DFT results

At the ωB97M-V//ωB97X-D3(BJ) level, the gas-phase ion-pair formation e⁻ + AlMe2F → AlMe2⁺ + F⁻ + e⁻ (remark: not checked against measurements) shows a thermochemical reaction threshold ΔE(0 K) of 9.63 eV.

According to optB86b-vdW on r2SCAN geometries, dissolved Mn in WC (P-6m2) (rich limits set by the pure elements or spontaneous vacancies, ignoring other compounds) (remark: the same calculation in r2SCAN missed its lab check) has a W-rich equilibrium activation enthalpy of diffusion via V_W, with its most stable site as the zero of energy of 10.27 eV, an equilibrium activation energy for diffusion by the C vacancy mechanism, relative to its most stable site (W-rich limit) of 8.69 eV, an equilibrium activation energy for diffusion by the W vacancy mechanism, relative to its most stable site (C-rich limit) of 9.78 eV and a C-rich equilibrium activation enthalpy of diffusion via V_C, with its most stable site as the zero of energy of 10.16 eV.

At the DFT-r2SCAN level, an In atom (bonded to 5 O; to 6 O without the defect; 2.03 Å from the defect) at an O vacancy (charge 0; the missing O was bonded to 2 In and 1 Ga; nearest metals Ga at 1.7 Å, In at 1.9 Å, In at 2.0 Å, Ga at 3.7 Å and In at 3.7 Å) in a-InGaO (In:Ga = 1:1) (remark: not checked against measurements; a learned potential made the glass; the structure isn't a minimum in HSE06; with the core hole its sign may differ) shows an In 1s binding energy shift in the initial-state approximation, relative to the In mean in the pristine film of 0.07 eV and an initial-state ΔBE(In 1s) vs. the same atom without the defect of 0.57 eV.

At the scalar-relativistic r2SCAN level, the lutetium–iridium neutral-atom pair in isolation (lowest electronic state found, head-on collision, by centre-of-mass energy) (remark: not checked against measurements) shows a r_min at 300 eV of 0.977 Å, a r_min at 1000 eV of 0.756 Å and a r_min at 3000 eV of 0.577 Å.

According to optB88-vdW//rev-vdW-DF2, the reaction Ru(acac)2(CO)2* → Ru(acac)2(CO)* + CO* on Ru(0001) precovered with 1.9 acac per nm² (1.59 nm² cell, acac: acetylacetonate) (remark: the same calculation in rev-vdW-DF2 missed its lab check on clean surfaces' barriers; the saddle has no imaginary mode on a rigid slab; any barrier to entering the layer is left out) has a saddle-point energy with respect to the gaseous reactant of -1.86 eV.

According to LAK on r2SCAN geometries, an O atom (bonded to 1 In and 2 Ga; 3.94 Å from the defect) at an O vacancy holding one H (charge +1; as H on metal; the missing O was bonded to 2 In and 2 Ga; nearest metals Ga at 2.1 Å, In at 2.2 Å, In at 2.2 Å, Ga at 2.4 Å and In at 3.5 Å) in amorphous In-Ga-Zn oxide (In:Ga:Zn = 3:2:1) (remark: such values missed their lab check; a learned potential made the glass) has a NQCC C_Q for ¹⁷O of 2.72 MHz.

At the LC-ωPBE-D3(BJ)/SMD//B3LYP-D4 level, aqueous-phase silicon–nitrogen bond hydrolysis assisted by H2SO4 in silicon nitride modeled as the SiF3-NHSiH3 cluster (3 further explicit waters, etchant at 1 mol/L, its parts already together, associative path) (remark: this method missed its lab check; rough, as its top isn't a saddle; ωB97M-V's Si-N barriers are far below those from measured etch rates) shows a ΔG‡ at 25 °C (maximum rise in G from the reactants or any prior minimum) of 52.9 kJ mol⁻¹ and a log10 of the pseudo-first-order Eyring rate constant per bond in s⁻¹ at 25 °C and 1 mol/L preassociated etchant of 3.5.

At the r2SCAN+rVV10 level, SiH4 adsorbed on Si0.5Ge0.5(100)-(2×1), with one Cl on each dimer atom (1.22 nm² cell) (remark: not checked against measurements; one random arrangement of the alloy) shows a molecular ΔE_ads (negative for binding) of -0.14 eV.